Simulation summary

Au monomer on the bare WC(0001) surface with W termination
functional: transition-state theory on rev-vdW-DF2 with r2SCAN+rVV10's prefactor
remark: the same calculation in r2SCAN+rVV10 missed its lab check on barriers
per-path rate constant for hopping in the lowest-barrier direction at 25 °C: 8.3e+07 s⁻¹
per-path rate constant for hopping in the lowest-barrier direction at 100 °C: 6e+08 s⁻¹
per-path rate constant for hopping in the lowest-barrier direction at 250 °C: 5.7e+09 s⁻¹
per-path rate constant for hopping in the lowest-barrier direction at 400 °C: 2e+10 s⁻¹

a single H adatom on Ti(0001)
functional: transition-state theory on r2SCAN+rVV10 with PBEsol's prefactor
remark: this method missed its lab check on barriers
per-path rate constant for hopping in the lowest-barrier direction at 25 °C: 3.1e+08 s⁻¹
per-path rate constant for hopping in the lowest-barrier direction at 100 °C: 2.8e+09 s⁻¹
per-path rate constant for hopping in the lowest-barrier direction at 250 °C: 3.5e+10 s⁻¹
per-path rate constant for hopping in the lowest-barrier direction at 400 °C: 1.4e+11 s⁻¹

single Ir atom adsorbed on V(110)
functional: transition-state theory on r2SCAN+rVV10 with PBEsol's prefactor
remark: this method missed its lab check on barriers; the slab's magnetism may be an artefact
per-path rate constant for hopping in the lowest-barrier direction at 25 °C: 28000 s⁻¹
per-path rate constant for hopping in the lowest-barrier direction at 100 °C: 980000 s⁻¹
per-path rate constant for hopping in the lowest-barrier direction at 250 °C: 5.7e+07 s⁻¹
per-path rate constant for hopping in the lowest-barrier direction at 400 °C: 5.4e+08 s⁻¹

single Hf adatom on the W(100) surface
functional: transition-state theory on PBEsol with r2SCAN+rVV10's prefactor
remark: the same calculation in r2SCAN+rVV10 missed its lab check on barriers
per-path rate constant for hopping in the lowest-barrier direction at 25 °C: 1.1e-11 s⁻¹
per-path rate constant for hopping in the lowest-barrier direction at 100 °C: 5.4e-07 s⁻¹
per-path rate constant for hopping in the lowest-barrier direction at 250 °C: 0.12 s⁻¹
per-path rate constant for hopping in the lowest-barrier direction at 400 °C: 110 s⁻¹

single Cu adatom on monolayer h-BN under 1.5% of biaxial tension
functional: transition-state theory on HSE06//r2SCAN+rVV10 with r2SCAN+rVV10's prefactor
remark: the same calculation in r2SCAN+rVV10 missed its lab check on barriers; only a scale, as the barrier is under 3 kT
per-path rate constant for hopping in the lowest-barrier direction at 25 °C: 1e+11 s⁻¹
per-path rate constant for hopping in the lowest-barrier direction at 100 °C: 1.8e+11 s⁻¹
per-path rate constant for hopping in the lowest-barrier direction at 250 °C: 3.5e+11 s⁻¹
per-path rate constant for hopping in the lowest-barrier direction at 400 °C: 5e+11 s⁻¹

single Cu adatom on Ag(111) with both in-plane lattice constants reduced by 1.5%
functional: transition-state theory on PBEsol with r2SCAN+rVV10's prefactor
remark: not checked against measurements
per-path rate constant for hopping in the lowest-barrier direction at 25 °C: 8.2e+10 s⁻¹

single In adatom on the Zr(0001) surface
functional: transition-state theory on r2SCAN+rVV10 with PBEsol's prefactor
remark: this method missed its lab check on barriers; the slab's magnetism may be an artefact
per-path rate constant for hopping in the lowest-barrier direction at 25 °C: 2.4e+10 s⁻¹
per-path rate constant for hopping in the lowest-barrier direction at 100 °C: 5.6e+10 s⁻¹

individual Co adatom on Rh(111) in the presence of 0.25 ML of coadsorbed C
functional: transition-state theory on PBEsol
remark: not checked against measurements; the search for paths was incomplete; a lower route may have been missed; the added element's arrangement is assumed
per-path rate constant for hopping in the lowest-barrier direction at 25 °C: 2.1e-18 s⁻¹
per-path rate constant for hopping in the lowest-barrier direction at 100 °C: 2.9e-12 s⁻¹
per-path rate constant for hopping in the lowest-barrier direction at 250 °C: 2.9e-05 s⁻¹
per-path rate constant for hopping in the lowest-barrier direction at 400 °C: 0.22 s⁻¹

single adsorbed tungsten atom on (111)-oriented aluminum strained 1.5% in biaxial tension
functional: transition-state theory on r2SCAN+rVV10
remark: not checked against measurements; the prefactor is assumed, and may be tenfold off
per-path rate constant for hopping in the lowest-barrier direction at 25 °C: 3.7e+06 s⁻¹
per-path rate constant for hopping in the lowest-barrier direction at 100 °C: 8.3e+07 s⁻¹
per-path rate constant for hopping in the lowest-barrier direction at 250 °C: 3.1e+09 s⁻¹
per-path rate constant for hopping in the lowest-barrier direction at 400 °C: 2.5e+10 s⁻¹

single Co atom adsorbed on a pseudomorphic Ti bilayer on Ta(110)
functional: transition-state theory on RPBE with PBEsol's prefactor
remark: not checked against measurements; functionals disagree on its spin; the added element's arrangement is assumed
per-path rate constant for hopping in the lowest-barrier direction at 25 °C: 6.8e+07 s⁻¹
per-path rate constant for hopping in the lowest-barrier direction at 100 °C: 5.6e+08 s⁻¹
per-path rate constant for hopping in the lowest-barrier direction at 250 °C: 6.1e+09 s⁻¹
per-path rate constant for hopping in the lowest-barrier direction at 400 °C: 2.3e+10 s⁻¹

single Co adatom on one layer of pseudomorphic Ir on Cu(111)
functional: transition-state theory on RPBE
remark: not checked against measurements; probably depends on the cell's size; the added element's arrangement is assumed; the prefactor is assumed, and may be tenfold off
per-path rate constant for hopping in the lowest-barrier direction at 25 °C: 2.5e+08 s⁻¹
per-path rate constant for hopping in the lowest-barrier direction at 100 °C: 2.4e+09 s⁻¹
per-path rate constant for hopping in the lowest-barrier direction at 250 °C: 3.4e+10 s⁻¹
per-path rate constant for hopping in the lowest-barrier direction at 400 °C: 1.6e+11 s⁻¹

single adsorbed ruthenium atom on (111)-oriented gold strained 3% in biaxial tension
functional: transition-state theory on r2SCAN+rVV10
remark: not checked against measurements; the adatom is metastable, as it's lower once it enters or rearranges the surface
per-path rate constant for hopping in the lowest-barrier direction at 25 °C: 3.2e+10 s⁻¹
per-path rate constant for hopping in the lowest-barrier direction at 100 °C: 7.8e+10 s⁻¹

single Bi adatom on the Zn(0001) surface
functional: transition-state theory on PBEsol with r2SCAN+rVV10's prefactor
remark: the same calculation in r2SCAN+rVV10 missed its lab check on barriers; only a scale, as the barrier is under 3 kT
per-path rate constant for hopping in the lowest-barrier direction at 250 °C: 1.6e+11 s⁻¹
per-path rate constant for hopping in the lowest-barrier direction at 400 °C: 2.6e+11 s⁻¹

single Mn adatom on clean MgO(100)
functional: transition-state theory on rev-vdW-DF2 with r2SCAN+rVV10's prefactor
remark: the same calculation in r2SCAN+rVV10 missed its lab check on barriers
per-path rate constant for hopping in the lowest-barrier direction at 25 °C: 6000 s⁻¹
per-path rate constant for hopping in the lowest-barrier direction at 100 °C: 320000 s⁻¹
per-path rate constant for hopping in the lowest-barrier direction at 250 °C: 3e+07 s⁻¹
per-path rate constant for hopping in the lowest-barrier direction at 400 °C: 3.8e+08 s⁻¹

single Sn adatom on the Re(0001) surface
functional: transition-state theory on RPBE with r2SCAN+rVV10's prefactor
remark: the same calculation in r2SCAN+rVV10 missed its lab check on barriers
per-path rate constant for hopping in the lowest-barrier direction at 25 °C: 1.9e+10 s⁻¹
per-path rate constant for hopping in the lowest-barrier direction at 100 °C: 4.6e+10 s⁻¹

single Mo adatom on one layer of pseudomorphic Ru on Pt(111)
functional: transition-state theory on RPBE with PBEsol's prefactor
remark: not checked against measurements; the added element's arrangement is assumed
per-path rate constant for hopping in the lowest-barrier direction at 25 °C: 2.3e+06 s⁻¹
per-path rate constant for hopping in the lowest-barrier direction at 100 °C: 3.7e+07 s⁻¹
per-path rate constant for hopping in the lowest-barrier direction at 250 °C: 9e+08 s⁻¹
per-path rate constant for hopping in the lowest-barrier direction at 400 °C: 5.3e+09 s⁻¹